Computed values

We ran PBEsol ΔSCF on r2SCAN+rVV10 geometries on a surface Mo atom (bonded to 10 Mo, and to Cl of the adsorbate; level with the adsorbate-free surface's top heavy atom; one of 6 alike) beside the adsorbed product of the step MoOCl4 → MoOCl3* + Cl* on clean (110) surface of molybdenum (coverage 0.89 per nm²) (remark: its lab check passed, but had no case like this; the product may have lower forms) and found that its Mo 3d5/2 BE (vs. EF, one-point calibration to experiment) is 227.74 eV and its ΔBE(Mo 3d5/2) vs. the substrate peak is -0.16 eV.